Simulation summary

When the (001) surface of Pd3B (space group Pnma) is calculated with r2SCAN, the work function is 4.89 eV. We ran r2SCAN on Zr2BSb(0001) surface (space group P6_3/mmc) and found that its work function is 4.87 eV.